Calculated properties

compacted amorphous SiO2, one H2 molecule, at the TS, bottleneck of one cell, ring = 10 Si + 10 O, d(bottleneck center–nearest atom) = 2.13 Å in the unperturbed host, guest–host d_min = 2.19 Å for H···O / r2SCAN+rVV10 (remark: the glass is a bond-switching model) / harmonic vibrational frequency of the guest's highest mode with the glass atoms frozen: 4470 cm-1 / 2nd largest harmonic wavenumber of the guest species with the host immobilized: 810 cm-1 / 3rd highest harmonic frequency from the guest-only partial Hessian: 550 cm-1 / 4th highest harmonic eigenfrequency of the guest with the glass immobilised: 430 cm-1 / 5th highest harmonic eigenfrequency of the guest with the glass immobilised: 160 cm-1